DFT results

[DFT-PBEsol] cubic GaRu3 [Pm-3m, no. 221]: density of states N(E) averaged over approximately EF ± 0.2 eV = 1.468 states/eV per atom, Fermi velocity averaged over the Fermi surface = 2.781 10⁵ m/s, Voigt–Reuss–Hill shear modulus = 54.81 GPa, Young's modulus E in the Hill approximation = 154.0 GPa, elastic tensor component C11 = 310.9 GPa, elastic tensor component C12 = 247.9 GPa
[TM] trigonal AsAu2Cd2Sb [P3m1, no. 156]: density of states N(E) averaged over approximately EF ± 0.2 eV = 0.310 states/eV per atom
[SCAN+rVV10] NiRuCu3 [Imm2]: density of states N(E) averaged over approximately EF ± 0.2 eV = 0.869 states/eV per atom
[DFT-PBEsol] hexagonal Al4GaInN2 [P-6m2, no. 187]: density of states N(E) averaged over approximately EF ± 0.2 eV = 0.190 states/eV per atom